When the monocation [Co(C2H4NO2)(H2O)4]⁺ in water solution (octahedral, quartet, ligand bound by 1 O on N and 1 carbonyl O, protonated at amide N; ligand, in any protonation state: acetohydroxamate) is calculated with ωB97M-V/SMD//B3LYP-D4 with no outer waters, the Wiberg bond order from Co to the ligand's O on N is 0.27, the Wiberg bond order from Co to the ligand's carbonyl O is 0.18, the lowest Wiberg index between cobalt and an aqua ligand is 0.14 and the max. WBI(Co–OH2) is 0.15.